DFT results

## MnNiSi (manganese nickel silicide) (space group P6<sub>3</sub>/mmc, no. 194)
r2SCAN results
density: 6.59 g/cc
energy above the convex hull of competing phases: 71 meV/atom
energy of cohesion: 4.64 eV/atom
electronic DOS g(E<sub>F</sub>): 0.46 per eV per atom

## DyAuSn (space group F-43m)
r2SCAN results
density: 10.67 g/cc
energy above the convex hull of competing phases: -181 meV/atom

## Li<sub>2</sub>NbCoAs<sub>2</sub> (lithium niobium cobalt arsenide) (space group P-4m2, no. 115)
r2SCAN results
density: 5.32 g/cc
energy above the convex hull of competing phases: 75 meV/atom
energy of cohesion: 3.93 eV/atom
electronic DOS g(E<sub>F</sub>): 0.20 per eV per atom

## Mg<sub>2</sub>V<sub>2</sub>O<sub>7</sub> (magnesium vanadium oxide) (space group P-31m, no. 162)
r2SCAN results
density: 2.81 g/cc
energy of cohesion: 5.74 eV/atom
observed: Mg2V2O7 (triclinic, P-1): density = 3.1 g/cm³ (observed density)

## LiNiRuO<sub>4</sub> (lithium nickel ruthenium oxide) (space group P2/c, no. 13)
r²SCAN+U results
density: 5.19 g/cc
energy above the convex hull of competing phases: 75 meV/atom

## Sc<sub>3</sub>SbTe<sub>3</sub> (space group P2<sub>1</sub>/m, no. 11)
r2SCAN results
density: 5.17 g/cc
energy above the convex hull of competing phases: 26 meV/atom
energy of cohesion: 4.39 eV/atom

## MgTe<sub>2</sub> (magnesium telluride) (space group Pnnm, no. 58)
PBE results
density: 4.99 g/cc
energy above the convex hull of competing phases: 44 meV/atom
energy of cohesion: 2.65 eV/atom

## MnCr<sub>3</sub>S<sub>6</sub> (manganese chromium sulfide) (space group R3, no. 146)
r2SCAN results
density: 3.86 g/cc
energy of cohesion: 4.11 eV/atom
electronic DOS g(E<sub>F</sub>): 0.407 per eV per atom

## Lu-Ni-Sn compound Lu<sub>2</sub>Ni<sub>2</sub>Sn (space group P4/mbm, no. 127)
r2SCAN results
density: 10.53 g/cc
energy above the convex hull of competing phases: 11 meV/atom
energy of cohesion: 4.83 eV/atom
electronic DOS g(E<sub>F</sub>): 0.54 per eV per atom

## SiP<sub>2</sub>O<sub>7</sub> (space group P6<sub>3</sub>/mmc, no. 194)
PBE results
density: 2.56 g/cc
energy above the convex hull of competing phases: 39 meV/atom
energy of cohesion: 5.57 eV/atom
observed: SiP2O7 (AIII, monoclinic, P21/c): density = 3.046 g/cm³ (single crystal, X-ray density, X-ray diffraction)

## KHSO<sub>4</sub> (space group P2<sub>1</sub>2<sub>1</sub>2<sub>1</sub>, no. 19)
r²SCAN+rVV10 results
density: 2.47 g/cc
energy of cohesion: 4.23 eV/atom
observed: KHSO4 (Pbca): density = 2.4 g/cm³ (293 K)

## Y-Fe-Co compound Y<sub>2</sub>Fe<sub>3</sub>Co (space group P6<sub>3</sub>/mmc, no. 194)
PBE results
density: 6.93 g/cc
energy above the convex hull of competing phases: 13 meV/atom
energy of cohesion: 4.79 eV/atom
electronic DOS g(E<sub>F</sub>): 0.82 per eV per atom

## Rh-Ni-Sn compound Rh<sub>2</sub>NiSn (space group Fm-3m, no. 225), nonmagnetic calculation
r2SCAN results
density: 11.05 g/cc
energy of cohesion: 4.93 eV/atom
electronic DOS g(E<sub>F</sub>): 2.02 per eV per atom

## Cr<sub>3</sub>AlB<sub>4</sub> (chromium aluminum boride) (space group Pmmm, no. 47)
PBE results
density: 5.39 g/cc
energy above the convex hull of competing phases: 3 meV/atom
energy of cohesion: 5.55 eV/atom
electronic DOS g(E<sub>F</sub>): 0.53 per eV per atom

## TbPtSi (terbium platinum silicide) (space group Pnma, no. 62)
PBE results
density: 11.16 g/cc
energy above the convex hull of competing phases: -80 meV/atom
electronic DOS g(E<sub>F</sub>): 0.46 per eV per atom

## NaPdIn (space group P4/nmm)
r2SCAN results
density: 5.82 g/cc
energy of cohesion: 2.90 eV/atom
electronic DOS g(E<sub>F</sub>): 0.271 per eV per atom

## K2BaSnSe4 (space group Fddd, No. 70)
PBE results
density: 3.82 g/cc
energy above the convex hull of competing phases: 20 meV/atom
energy of cohesion: 3.33 eV/atom
observed: K2BaSnSe4 (trigonal): density = 4.142 g/cm³ (single crystal, 153 K, calculated from X-ray cell)

## RbFeTi3O8 (space group Cm)
r2SCAN results
density: 3.75 g/cc
energy of cohesion: 6.12 eV/atom

## ThICl3 (space group I212121)
r²SCAN+rVV10 results
density: 4.78 g/cc
energy above the convex hull of competing phases: 50 meV/atom
energy of cohesion: 4.59 eV/atom

## Ag2ZnO2 (space group P41212)
r2SCAN results
density: 7.36 g/cc
energy above the convex hull of competing phases: 12 meV/atom
energy of cohesion: 3.31 eV/atom

## Ni<sub>3</sub>Sn<sub>2</sub>S<sub>2</sub> (nickel tin sulfide) (space group I2<sub>1</sub>3, no. 199)
r2SCAN results
density: 6.70 g/cc
energy above the convex hull of competing phases: 27 meV/atom
energy of cohesion: 4.13 eV/atom
electronic DOS g(E<sub>F</sub>): 0.42 per eV per atom
observed: Ni3Sn2S2 (rhombohedral, R-3m): density = 6.97 g/cm³ (calculated from X-ray cell)

## ScGeTe (space group P4/nmm, no. 129)
PBE results
density: 6.07 g/cc
energy of cohesion: 4.22 eV/atom
electronic DOS g(E<sub>F</sub>): 0.52 per eV per atom

## HgBr<sub>2</sub> (mercury bromide) (space group Cmc2<sub>1</sub>, no. 36)
r²SCAN+rVV10 results
density: 6.33 g/cc
energy above the convex hull of competing phases: -134 meV/atom
energy of cohesion: 1.78 eV/atom
observed: density = 5.92 g/cm³ (given as specific gravity), cohesive energy = 1.57 eV per atom (heats of formation)

## Cs<sub>2</sub>LiAl<sub>3</sub>F<sub>12</sub> (cesium lithium aluminum fluoride) (space group R-3m, no. 166)
PBE results
density: 3.72 g/cc
energy above the convex hull of competing phases: -21 meV/atom
energy of cohesion: 4.88 eV/atom